Calculated properties

At the PBE level, the (11-20) surface of CoNiAl (space group P3m1) (6.5 Å film) shows a net moment of 0.46 μB per atom.